compound, space group, theory, remark, highest zone-center phonon frequency [cm⁻¹]
triclinic IrSi3As2, #1, r²SCAN, without LO-TO splitting, 518